Calculated properties

| Formula | Space group | Functional | ε_elec from r2SCAN | observed |
|---|---|---|---|---|
| cubic Mg₂GeO₄ | Fd3̄m, cubic | r2SCAN | 3.17 | - |
| triclinic YBiHf₂O₈ | P1̄, triclinic | r2SCAN | 4.89 | - |
| monoclinic BiGaHf₂O₈ | P2, monoclinic | r2SCAN | 4.88 | - |
| tetragonal Na₃Zn₂Al₃S₈ | P4̄, tetragonal | r2SCAN | 4.16 | - |
| BeZnGa4SnGeP8 | P-42m | r2SCAN | 9.80 | - |
| trigonal SrCu₂SiS₄ | P3₁21, trigonal | r2SCAN | 6.14 | - |
| orthorhombic Y₂IrTaO₇ | Imma, orthorhombic | r2SCAN | 5.63 | - |
| rhombohedral KTaO₃ | R3̄, rhombohedral | r2SCAN | 3.35 | KTaO3 (Pm-3m): electronic permittivity = 4.592 |